Calculations on a (110)-oriented surface of tetragonal Pb₃S₂Se (I4/mmm, #139) (11.9 Å thin film) with GGA-PBEsol yield an E_vac − E_VBM of 4.40 eV.

With GGA-PBE, we obtain for a (112̄0)-oriented surface of rhombohedral AlBAs₂ (R3m, #160) (7.4 Å thin film) an E_vac − E_VBM of 5.11 eV.